First-principles data

When a tetragonal P4mm PbTiO3(001) slab between two Ru-terminated RuAl(001) contacts held at the same potential (16 cation planes thick, ending in TiO2 below and PbO above, CsCl-type RuAl strained to fit the film, abrupt single-domain model, polarized away from the top interface) is calculated with PBEsol on r2SCAN+rVV10 geometries (remark: not checked against measurements; the electrode is strained by up to 8.0%; carriers spilled into the film in r2SCAN+rVV10, so barriers and fields reflect a pinned band edge, not the interface), the E_⊥ in the film (normal to the film plane, negative if opposing P) is -1.7 MV/cm.
When a C atom (in C3H8N; bonded to 2 H, C and N) of the adsorbed product of the step Hf(NEtMe)4 → Hf(NEtMe)3* + NEtMe* on bare α-quartz SiO2(0001), closed by siloxane bridges (coverage 0.70 per nm²) is calculated with r2SCAN+rVV10 (remark: the product may have lower forms), the C-H bond distance is 1.08 Å, the interatomic distance between bonded C atoms is 1.52 Å, the C-N bond distance is 1.56 Å and the height above the topmost non-hydrogen atom of the adsorbate-free surface is 1.9 Å.
We ran binary-encounter-Bethe (BEB) theory on Hartree-Fock orbitals with an ωB97M-V threshold on gaseous Sc(OH)(OEt)2 (name: diethoxo(hydroxo)scandium) (remark: not checked against measurements) and found that its total electron impact ionisation cross-section at 70 eV is 18.6 Å², its total electron impact ionisation cross-section at 100 eV is 18.6 Å², its total electron impact ionisation cross-section at 200 eV is 15.4 Å², its total electron impact ionisation cross-section at 500 eV is 9.33 Å² and its total electron impact ionisation cross-section at 1000 eV is 5.73 Å².
We ran r2SCAN on BP [F-43m] (in shear on (111) along [11-2], other stresses relaxed) and found that its length of the most stretched B–P bond at 38.5% shear strain is 2.081 Å, its length of the most stretched B–P bond at 42% shear strain is 2.106 Å, its length of the most stretched B–P bond at 45.5% shear strain is 2.180 Å, its length of the most stretched B–P bond at 46.4% shear strain is 2.229 Å and its length of the most stretched B–P bond at 47.2% shear strain is 2.311 Å.